First-principles data

DFT (r2SCAN) run on Y₄Ir₃Ga (space group Pmm2) finished: absorption of a small sphere in water (400 to 700 nm) = 15 μm²/μm³, absorption of a small sphere in water (700 to 1350 nm) = 4.2 μm²/μm³